Computed values

Q: What does PBE0-D3(BJ)//ωB97X-D3(BJ) give for gaseous CuClBr (name: bromochlorocopper) (remark: the double hybrid and the other functionals disagree)?
A: The adiabatic electron affinity is 3.94 eV.

Task: estimate the ωB97M-V//ωB97X-D3(BJ) result for gaseous AsMe(NEt2) (name: (diethylamido)(methyl)arsenic) (remark: not checked against measurements).
Answer: adiabatic electron affinity 0.71 eV

Q: What does CCSD(T)//ωB97X-D3(BJ) give for gaseous AlMe2(AsH3) (name: (arsine)dimethylaluminium) (remark: not checked against measurements)?
A: The adiabatic electron affinity (the anion is in loosely held pieces) is 0.83 eV and the anion vertical detachment energy (the anion is in loosely held pieces) is 1.33 eV.

Task: estimate the ωB97M-V//ωB97X-D3(BJ) result for gaseous Co(SiH3)(CO)3 (name: tricarbonyl(silyl)cobalt) (remark: not checked against measurements; the double hybrid and the other functionals disagree).
Answer: adiabatic electron affinity (the anion is rearranged) 2.07 eV and anion vertical detachment energy (the anion is rearranged) 2.70 eV